| Formula | Symmetry | Functional | Enthalpy of formation [eV atom⁻¹] |
|---|---|---|---|
| Ti4Rh4As3P | Pm | HSE06 | -1.18 |